First-principles data

compound, symmetry, system, method, remark, result
gaseous InH2Br, -, name: bromodihydridoindium, ωB97M-V without VV10//ωB97X-D3(BJ), -, dipole moment 2.58 D
amorphous InGaZnO4 generated with a cooling rate of 3 K/ps, -, "Ga atom (bonded to 4 O; 3.18 Å from the defect) at an O vacancy (charge +2; the missing O was bonded to 1 In, 1 Ga and 1 Zn; nearest metals Zn at 2.2 Å, Ga at 2.5 Å, In at 2.7 Å, Ga at 3.2 Å and In at 3.4 Å)", HSE06 on r²SCAN geometries, such values missed their lab check; a learned potential made the glass, quadrupole coupling C_Q of ⁷¹Ga 19.2 MHz
diamond cubic Si, Fd-3m, "interstitial Ru, charge -1, spin 1/2, about D2d symmetry, nucleus: Si with 4 Si at 2.31 to 2.38 Å and 1 Ru at 2.44 Å, 2.44 Å from the atom with the most spin, mean of 4 alike", r²SCAN on HSE06 geometries, the isotropic part lacks core polarization, isotropic ²⁹Si hyperfine coupling a -18.6 MHz; axial ²⁹Si hyperfine coupling b (A∥ = a + 2b) -9.01 MHz
"slab model of the cubic HfO2 (110) surface (Fm-3m, free-standing, 8 cation layers)", -, "36 Å² surface cell, 3 H2O added to each of the top and bottom faces", r²SCAN+rVV10, "not checked against measurements; the film left that phase as it relaxed, and what it became depends on the search; some molecules are loosely bound and turn easily; sensitive to the arrangement of H", effective coordination number in cation layer 7 (counted from the face with the higher vacuum level) 6.6; effective coordination number in cation layer 8 (counted from the face with the higher vacuum level) 6.7
reaction Rh(Cp)* + O* → Rh(cyclo[CCHCHCHCH])* + OH* on Rh(111), -, -, optB88-vdW//rev-vdW-DF2, the same calculation in rev-vdW-DF2 missed its lab check, activation barrier from the separately adsorbed reactants 1.65 eV
"rearranged form of bare β-Ga2O3(010), after replacing 5.1 O per nm² by S", -, A = 1.37 nm² per surface cell, HSE06//r²SCAN+rVV10, -, highest occupied level of the slab's upper half (relative to vacuum) -7.36 eV; lowest unoccupied level of the slab's upper half (relative to vacuum) -3.95 eV
gaseous Ru(CO)4(NMe3)⁺, -, "doublet, cation of: tetracarbonyl(trimethylamine)ruthenium", ωB97X-D3(BJ), -, largest C-Ru-N angle 170 degrees
OSG (SiCOH) with a Si-CH2-Si to Si-O-Si ratio of 1:3 (Si32C16O48H32 cell), -, "reaction Si-C + HCl → Si-Cl + H-C of one molecule with one Si-C bond, for one 1.9 Å Si–C bond selected for low product energy, attacked Si coordinated by 1 O and 3 C, leaving C by 2 H and 2 Si, at 108°, 109° and 117° to the breaking bond", transition-state theory on r²SCAN+rVV10, not checked against measurements; the glass is a bond-switching model; may be several orders of magnitude too high; no tunnelling or back reaction, "log10 of the rate constant in s⁻¹ (once the molecule is beside the bond, 25 °C) -24.5; log10 of the rate per bond in s⁻¹ (in equilibrium with the gas at 1 bar, 25 °C) -28.7"
"intermediate of the aqueous Ga(OH)2(H2O)-OGa(OH)2(H2O) + H2PO4⁻ reaction (Ga–O cleavage, Ga2O3 cluster model)", -, "3 further explicit waters, etchant at 1 mol/L, a path on which the metal first binds the new group; at this point: with the bond whole and a new group other than water on the metal", B3LYP-D4/C-PCM, -, Ga-O distance (bond to the leaving group) 1.905 Å
elementary step CH3N(CH2)CH3* + O* → CH3N(CH2)CH2* + OH* on Mo(110), -, -, RPBE//rev-vdW-DF2, not checked against measurements, reaction energy (each species adsorbed separately) 0.77 eV
the Σ19 (331)[1-10] symmetric tilt grain boundary in CsCl-type IrAl, -, -, DFT-PBEsol, not checked against measurements, work of separation 3.20 J/m²
"e + CFI2 → I + CFI+ + 2e (dissociative ionization, gas phase)", -, -, CCSD(T)//ωB97X-D3(BJ), not checked against measurements, thermochemical threshold energy at 0 K 10.66 eV
an O vacancy with added N near the interface of amorphous Al2O3 on amorphous InGaZnO4, -, 2.4 Å into the amorphous InGaZnO4 from interface 1, TASK, one site in one model; a metastable level in HSE06; the glass itself may hold the carrier; includes a wider rearrangement of the stack; the same calculation in HSE06 missed its lab check, transition level above valence band of amorphous InGaZnO4 (+1/0) 0.64 eV
polar Pca2₁ ZrO2 containing Ga on 12.5% of cation sites together with compensating O-site vacancies on 3.12% of O sites, -, "(001) film, biaxial strain ε = 0%, one quasi-random cation arrangement in a Zr28Ga4O62 cell", DFT-r2SCAN, not checked against measurements; the polar phase is strongly distorted, mean optical permittivity 4.84
aqueous-phase Si–Cl bond scission in SiCl3-Cl by water (aided by HF), -, "extra explicit waters: 3, etchant: 1 M, mechanism: associative, path: alternative to the lowest found", ωB97M-V/C-PCM//B3LYP-D4, this method missed its lab check, Gibbs energy barrier at 25 °C (largest rise from the reactants or any minimum reached first) 60.2 kJ/mol
gas-phase reaction Ru(EtCp)Me(CO)2 + H2 → RuHMe(CO)2 + EtCpH, -, -, transition-state theory on r²SCAN-D4//PBE0-D3(BJ), not checked against measurements; the saddle lies below the separated products; oxidative addition wasn't searched, log10 of the rate per molecule in s⁻¹ under 100 Pa of the co-reactant (200 °C) -18.3; log10 of the rate per molecule in s⁻¹ under 100 Pa of the co-reactant (300 °C) -14.4; log10 of the rate per molecule in s⁻¹ under 100 Pa of the co-reactant (400 °C) -11.6